Computed values

Compound, System, Method, Remark, Result
amorphous InGaZnO4 of low density (5.53 g/cm³), "O atom (neighbours Ga at 1.77 Å (which has 3 O), In at 2.18 Å (5 O), In at 2.21 Å (5 O); 2.66 Å from the defect) at an O vacancy (charge +2; the missing O was bonded to 1 In, 1 Ga and 2 Zn; nearest metals Ga at 2.4 Å, In at 2.5 Å, Zn at 2.5 Å, Zn at 2.8 Å and Ga at 3.2 Å)", LAK ΔSCF on r²SCAN geometries, "not checked against measurements; a learned potential made the glass; without the cell's charged background, about 0.2 eV higher per unit of positive charge", core-electron binding energy shift ΔCEBE of O 1s from the O mean in the defect-free film 0.37 eV
non-crystalline In–Ga–Zn oxide with [In]:[Ga]:[Zn] = 3:1:1, "O atom (neighbours In at 2.06 Å (which has 5 O), In at 2.11 Å (4 O), In at 2.13 Å (5 O); 3.67 Å from the defect) at an O vacancy (charge +1; the missing O was bonded to 3 In; nearest metals In at 1.9 Å, In at 2.1 Å, In at 2.7 Å, Zn at 3.2 Å and In at 3.6 Å)", HSE06 on r²SCAN geometries, a learned potential made the glass; this form is never the stable one in HSE06, s-projected atomic spin population (PAW sphere) 0.003 electrons; p-electron spin moment of the atom within its PAW sphere 0.044 electrons
gas-phase reaction [Cu(OiPr)]2 → 2 Cu(OiPr), -, a collision-limit estimate on ωB97M-V//PBE0-D3(BJ), "not checked against measurements; unsure, as CCSD(T) disagrees", log10 of the upper-bound first-order rate constant (s⁻¹) in the high-pressure limit at 200 °C -4.7; log10 of the upper-bound first-order rate constant (s⁻¹) in the high-pressure limit at 300 °C -0.5; log10 of the upper-bound first-order rate constant (s⁻¹) in the high-pressure limit at 400 °C 2.4
amorphous Al2O3 with 7.2 OH per nm², "N atom (bonded to 2 C and Si, and to Al of the surface) of intact adsorbed SiH2(NMe2)2, coverage 0.90 per nm²", PBEsol ΔSCF on r²SCAN+rVV10 geometries, "not checked against measurements; one small patch, and a learned potential made the glass; the surface is metastable, as it has a lower form", core-level N 1s binding-energy shift (relative to N bonded to 2 C and Si in gaseous SiH2(NMe2)2) 0.72 eV